DFT results

Within r2SCAN with spin–orbit coupling, TaFeRh2 [P4/mmm] is found to have an orbital moment of Rh for c-axis magnetisation of 0.008 μB, a local orbital moment on Fe for spin quantisation along the a axis of 0.050 μB and a local orbital moment on Rh for spin quantisation along the a axis of 0.011 μB. NaVSe2 [R-3m] was studied in r2SCAN with spin–orbit coupling, where its m_orb(Se) for M ∥ [123] equals 0.009 μB. Within r2SCAN with spin–orbit coupling, Fe2Ni8Ir [C2/m] is found to have an orbital contribution to the Fe magnetic moment with spins oriented along [0.56 0 1] of 0.062 μB, an orbital contribution to the Ir magnetic moment with spins oriented along [0.56 0 1] of 0.082 μB, an orbital contribution to the Fe magnetic moment with spins oriented along [−0.29 0 1] of 0.069 μB and an orbital contribution to the Ir magnetic moment with spins oriented along [−0.29 0 1] of 0.068 μB. Within DFT-r2SCAN, CrMnAl [I4mm] (remark: elastically unstable) is found to have a second-order elastic constant C11 of 72.7 GPa.